Task: estimate the PBEsol result for Ir substituting for Ta (site 2 of 2) in SrTa4O11 (space group P6322) (1 in 8).
Answer: calculated largest spacing between adjacent energy levels near the Fermi level 1.745 eV and calculated energy separation between the highest filled and lowest empty states 0.503 eV

Q: What does PBEsol give for neutral niobium on the molybdenum site (Nb$_{\mathrm{Mo}}$) in rhombohedral titanium niobium molybdenum carbide (Ti$_{4}$NbMo$_{3}$C$_{4}$) (space group R3m) (24 atoms per supercell, pure elements as reference)?
A: The energy of formation is -0.47 eV.

Task: estimate the PET-OMat-S (machine-learned potential) result for hexagonal intermetallic La$_{3}$CoGa$_{3}$Sn$_{2}$ (space group P$\bar{6}$2m).
Answer: cell volume per atom 24.6 Å3/atom

Q: What does HSE06 give for the (010) surface plane of triclinic ClCuI (space group P$\bar{1}$) (slab thickness = 11.7 Å) (remark: doubtful: it includes the strain energy of another functional's geometry)?
A: The surface energy σ is 0.33 J/m2.